Computed values

Within DFT-LDA, an α-In2Se3-type monolayer of In2S3 (at +2% biaxial strain, in a form with sixfold metals and the middle anion centred (AbCaB), on the polar form's lattice) (remark: not checked against measurements) is found to have an energy relative to the polar form of 67.23 meV per 5-atom cell.

monolayer In2Se3 with the α-In2Se3-type structure (at +4% biaxial strain, in a form with sixfold metals and the middle anion centred (AbCaB), on the polar form's lattice) was studied in DFT (PBEsol) (remark: not checked against measurements), where its energy relative to the polar form equals 230.66 meV per 5-atom cell.